| compound | symmetry | method | remark | result |
|---|---|---|---|---|
| K4Sr(CN2)3 | Im-3m | DFT (r2SCAN) | - | conduction-band effective mass 0.58 mₑ |
| Nb2Ga3Al4 | C2/m | DFT (r2SCAN) | - | absorptive part ε2 of the interband dielectric function averaged from 800 to 2500 nm 20 |
| Cs2BeF4 | Pnma | DFT (r2SCAN) | - | mean atoms-in-molecules (AIM) charge on Cs 0.92 e; mean atoms-in-molecules (AIM) charge on Be 1.78 e; mean atoms-in-molecules (AIM) charge on F -0.91 e |
| LiFeO2 | Pna2_1 | r2SCAN+U | - | principal component of the electric field gradient at the lithium site -0.032 ×10²¹ V/m²; EFG asymmetry (Li) 0.31; magnitude of CQ(Li) 0.031 MHz; Li NQR frequency ν_NQR (highest line) 0.016 MHz; principal component of the electric field gradient at the iron site -1.35 ×10²¹ V/m²; EFG asymmetry (Fe) 0.29 |
| Zr2Mn3Si | P6_3/mmc | DFT (r2SCAN) | metallic, and in good metals electrons carry most of the heat | B/G ratio 1.03; longitudinal wave velocity 5.57 km s⁻¹; transverse elastic wave velocity vt 3.62 km s⁻¹; Debye-averaged speed of sound 3.97 km s⁻¹; T_Debye 467 K; κ_min 1.1 W m⁻¹ K⁻¹ |
| Ru3Ir | Pmm2 | DFT (r2SCAN) | - | unscreened plasma energy of the conduction electrons 8.30 eV; lowest unscreened intraband plasma energy over electric-field directions 8.04 eV; lowest volume plasmon energy Ep 10.61 eV; total solar absorptance of an opaque surface 28 %; daylight transmission at 10 nm thickness 6 %; hyperbolic spectral bandwidth Δ(ħω) 0.00 eV |
| RbSnClF2 | Cm | r2SCAN+rVV10 | - | minimum Sn–F interatomic distance 2.08 Å; minimum Sn–Cl interatomic distance 2.63 Å; minimum Rb–F interatomic distance 2.82 Å |
| Li2Mg3GeSi | R3m | r2SCAN shifted to the HSE06 gap | - | refractive index perpendicular to the c axis at 589 nm 4.82; refractive index n in the crystallographic c direction at λ = 589 nm 4.64 |